Computed values

bare Ru(0001) slab, reaction C4H11OSi* + H2O → SiMe3(OMe) + OH* at a full inhibitor layer of methoxytrimethylsilane (bound by SiMe3(OMe) → SiC4H11O* + ½ H2; 2.5 per nm²), 1.57 nm² cell, gas at 10 Pa; transition-state theory on optB88-vdW//r2SCAN+rVV10 (remark: r2SCAN+rVV10 missed its lab check on layers' densities and losses; includes a rearrangement of the surface; some of the layer's molecules broke further as it was packed; the loss may only thin the layer); log10 of the net rate per site in s⁻¹, ignoring competing reactions (150 °C): -2.3; log10 of the net rate per site in s⁻¹, ignoring competing reactions (250 °C): -1.5; log10 of the net rate per site in s⁻¹, ignoring competing reactions (350 °C): -0.9; log10 of the net rate per site in s⁻¹, ignoring competing reactions (450 °C): -0.5
amorphous SiO2 with 4.1 OH per nm², reaction O-H* + Hf(MeCp)2Me(OMe) → O-Hf(MeCp)2Me* + MeOH (Hf(MeCp)2Me(OMe) = methoxo(methyl)bis(methylcyclopentadienyl)hafnium) at a full inhibitor layer of butylphosphonic acid (bound by BuPO3H2 + OH* → PC4H10O3* + H2O; 3.4 per nm²), less one molecule per cell,, 1.45 nm² cell, gas at 10 Pa; transition-state theory on ωB97M-V//r2SCAN+rVV10 (remark: not checked against measurements; a spectator ligand has slipped on or left its metal; from a constrained structure, not a true saddle; one patch of a glass that a learned potential made; the separated products may be too high; the slab has a lower form; with estimated vibrations); log10 of the net rate per site in s⁻¹, ignoring competing reactions (150 °C): -10.4; log10 of the net rate per site in s⁻¹, ignoring competing reactions (250 °C): -9.4; log10 of the net rate per site in s⁻¹, ignoring competing reactions (350 °C): -8.6
amorphous Si3N4 with 4.3 NH2 and 4.3 NH per nm², reaction [C4H10O3Si]H* + Hf(NMe2)4 → [C4H10O3Si]Hf(NMe2)3* + HNMe2 (Hf(NMe2)4 = tetrakis(dimethylamido)hafnium) at a full inhibitor layer of butyltrihydroxysilane (bound by Si(nBu)(OH)3 + NH2* → SiC4H11O3* + NH3; 3.4 per nm²), 1.16 nm² cell, gas at 10 Pa; transition-state theory on ωB97M-V//r2SCAN+rVV10 (remark: not checked against measurements; its edge-sharing tetrahedra may be unusually reactive; one patch of a glass that a learned potential made; the slab has a lower form; with estimated vibrations); log10 of the net rate per site in s⁻¹, ignoring competing reactions (150 °C): -2.7; log10 of the net rate per site in s⁻¹, ignoring competing reactions (250 °C): -3.5; log10 of the net rate per site in s⁻¹, ignoring competing reactions (350 °C): -4.0
a-HfO2 slab with 6.7 surface OH per nm², reaction O-H* + HfCp2Me2 → O-Hf(C5H5)Me2* + CpH (HfCp2Me2 = bis(cyclopentadienyl)dimethylhafnium) at a full inhibitor layer of bis(dimethylamino)dimethylsilane (bound by SiMe2(NMe2)2 + H* → SiC4H12N* + C2H7N; 1.7 per nm²), 1.19 nm² cell, gas at 10 Pa; transition-state theory on rev-vdW-DF2//r2SCAN+rVV10 (remark: not checked against measurements; an upper limit; from a constrained structure, not a true saddle; includes a rearrangement of the surface; one patch of a glass that a learned potential made; the final products' energy is unknown; the true top may be higher; with estimated vibrations); log10 of the net rate per site in s⁻¹, ignoring competing reactions (150 °C): -28.8; log10 of the net rate per site in s⁻¹, ignoring competing reactions (250 °C): -23.8; log10 of the net rate per site in s⁻¹, ignoring competing reactions (350 °C): -20.4
amorphous WO3 with 4.1 × 10¹⁴ OH/cm² (model of W native oxide), reaction pyridine → C5H5N(H)* (in which the surface's O-H bond parts, with what it took from the surface in brackets), 1.46 nm² cell, gas at 10 Pa; transition-state theory on r2SCAN+rVV10 (remark: this method missed its lab check on sticking probabilities; no saddle was found; one patch of a glass that a learned potential made; the product can fall back, so it assumes a further step that takes 1 s); log10 of the net rate per site in s⁻¹, ignoring competing reactions (150 °C): 2.4; log10 of the net rate per site in s⁻¹, ignoring competing reactions (250 °C): -0.5; log10 of the net rate per site in s⁻¹, ignoring competing reactions (350 °C): -2.4; log10 of the net rate per site in s⁻¹, ignoring competing reactions (450 °C): -3.8
a-Al2O3 slab with 7.2 surface OH per nm², reaction [C2H5O]* + MoOCl4 → Cl* + [C2H5O]MoOCl3 at a full inhibitor layer of ethanol (bound by EtOH + OH* → C2H5O* + H2O; 5.4 per nm²), 1.11 nm² cell, gas at 10 Pa; transition-state theory on optB88-vdW//r2SCAN+rVV10 (remark: not checked against measurements; from a constrained structure, not a true saddle; one patch of a glass that a learned potential made; the slab has a lower form; with estimated vibrations); log10 of the net rate per site in s⁻¹, ignoring competing reactions (250 °C): 2.4; log10 of the net rate per site in s⁻¹, ignoring competing reactions (400 °C): 1.9; log10 of the net rate per site in s⁻¹, ignoring competing reactions (550 °C): 1.6
bare Mo(110), reaction [C6H5N]H* + GaMe3 → [C6H5N]GaMe2* + CH4 (GaMe3 = trimethylgallium) at a full inhibitor layer of aniline (bound by aniline → C6H6N* + ½ H2; 2.6 per nm²), 1.54 nm² cell, gas at 10 Pa; transition-state theory on r2SCAN+rVV10 (remark: not checked against measurements; with estimated vibrations); log10 of the net rate per site in s⁻¹, ignoring competing reactions (150 °C): -10.2; log10 of the net rate per site in s⁻¹, ignoring competing reactions (250 °C): -8.5; log10 of the net rate per site in s⁻¹, ignoring competing reactions (350 °C): -7.3
bare W(110) slab, reaction SiH2I2 → SiHI* + H* + I* (in which further bonds part too), 1.13 nm² cell, gas at 10 Pa; transition-state theory on r2SCAN+rVV10 (remark: this method missed its lab check on sticking probabilities; a lower, reacted state exists; an upper limit; no saddle was found; other bonds change too); log10 of the net rate per site in s⁻¹, ignoring competing reactions (150 °C): 4.2; log10 of the net rate per site in s⁻¹, ignoring competing reactions (250 °C): 4.1; log10 of the net rate per site in s⁻¹, ignoring competing reactions (350 °C): 4.1; log10 of the net rate per site in s⁻¹, ignoring competing reactions (450 °C): 4.1
(111) face of TiN with a complete fluorine adlayer in the bulk-continuation nitrogen sites, reaction F* + SiMe3(NMe2) → NMe2* + SiMe3F (SiMe3(NMe2) = (dimethylamino)trimethylsilane), 0.93 nm² cell, gas at 10 Pa; transition-state theory on optB88-vdW//r2SCAN+rVV10 (remark: r2SCAN+rVV10 missed its lab check on sticking probabilities; a higher saddle may lie on the way; a structure isn't fully relaxed); log10 of the net rate per site in s⁻¹, ignoring competing reactions (150 °C): -33.6; log10 of the net rate per site in s⁻¹, ignoring competing reactions (250 °C): -27.9; log10 of the net rate per site in s⁻¹, ignoring competing reactions (350 °C): -24.0; log10 of the net rate per site in s⁻¹, ignoring competing reactions (450 °C): -21.2
a-Ta2O5 slab with 4.7 surface OH per nm², reaction O-H* + Ru(tmm)(CO)3 → O-Ru(CO)3(tmm·H)* (Ru(tmm)(CO)3 = tricarbonyl(trimethylenemethane)ruthenium) at a full inhibitor layer of acetylacetone (enol) (bound by Hacac + OH* → C5H7O2* + H2O; 3.1 per nm²), less one molecule per cell,, 1.27 nm² cell, gas at 10 Pa; transition-state theory on optB88-vdW//r2SCAN+rVV10 (remark: not checked against measurements; one patch of a glass that a learned potential made; the product can fall back, so it assumes a further step that takes 1 s; the slab has a lower form; with estimated vibrations); log10 of the net rate per site in s⁻¹, ignoring competing reactions (150 °C): -6.5; log10 of the net rate per site in s⁻¹, ignoring competing reactions (250 °C): -8.0; log10 of the net rate per site in s⁻¹, ignoring competing reactions (350 °C): -9.0
hydroxylated ZrO2(-111) in the monoclinic phase, with 4.5 bridging OH/nm², reaction O-H* + Hf(MeCp)2Me(OMe) → O-Hf(MeCp)2(OMe)* + CH4 (Hf(MeCp)2Me(OMe) = methoxo(methyl)bis(methylcyclopentadienyl)hafnium), 1.33 nm² cell, gas at 10 Pa; transition-state theory on HSE06-D3(BJ)//r2SCAN+rVV10 (remark: r2SCAN+rVV10 missed its lab check on sticking probabilities; includes a rearrangement of the surface; other bonds change too; with estimated vibrations); log10 of the net rate per site in s⁻¹, ignoring competing reactions (150 °C): 4.1; log10 of the net rate per site in s⁻¹, ignoring competing reactions (250 °C): 4.1; log10 of the net rate per site in s⁻¹, ignoring competing reactions (350 °C): 4.0; log10 of the net rate per site in s⁻¹, ignoring competing reactions (450 °C): 3.8